Simulation summary

| Crystal | Space group | Functional | Result |
|---|---|---|---|
| Sc5GeS5 | C2/m | r2SCAN+rVV10 | particle elongation (Gibbs–Wulff construction) 1.02; flatness of the Wulff polyhedron 1.07; Wulff area ratio A_{hkl}/A_total for the dominant form 34 %; Wulff-averaged surface energy 0.837 J/m2; formation energy of a 5-nanometer particle -1.854 eV per atom; sphericity Ψ of the equilibrium particle shape 0.82 |
| C4 Nb3 Ta2 | C2/m | r²SCAN | V/N 12.2 Å³/atom |
| double perovskite Sr2CuTeO6 | - | r2SCAN+U | net spin moment 0.00 μB per atom |
| In1 Na1 O8 W2 | P2/c | r2SCAN+rVV10 | minimum energy spacing between the highest and second-highest valence bands near the band edge 0.04 eV; m_h* along the lightest direction 1.91 m0; hole effective mass in the heaviest direction 20.08 m0; abs(E_v↑ − E_v↓) 0.00 eV; separation ΔE between the top valence band and the next lower band at the hole band edge 0.22 eV |